DFT results

LAK with a full core hole on r2SCAN geometries run on amorphous InGaZnO4 (cooled at 270 K/ps), random O atom, defect-free (remark: such values missed their lab check; a learned potential made the glass) finished: 1σ(E_centroid) for O K-edge XAS over 64 sites = 0.25 eV, mean O K-edge absorption centroid energy of the 3 O atoms bonded to 2 Ga and 1 Zn (window 528–548 eV, broadening 1 eV, energy scale calibrated to the measured peak of ZnO) = 538.60 eV, center of gravity of the O K-edge absorption from 528 to 548 eV (mean of the 4 sites coordinated to 3 Ga, 1 eV broadening, energy scale calibrated to the measured ZnO peak) = 538.70 eV, mean O K-edge absorption centroid energy of the 8 O atoms bonded to 2 In and 1 Ga (window 528–548 eV, broadening 1 eV, energy scale calibrated to the measured peak of ZnO) = 538.40 eV, E_centroid (O K-edge XAS, 528–548 eV, 1 eV broadening, calibrated to expt. ZnO peak, avg. of the 3 sites bonded to 2 In + 1 Ga + 1 Zn) = 538.32 eV, mean O K-edge absorption centroid energy of the 3 O atoms bonded to 2 In and 2 Zn (window 528–548 eV, broadening 1 eV, energy scale calibrated to the measured peak of ZnO) = 538.30 eV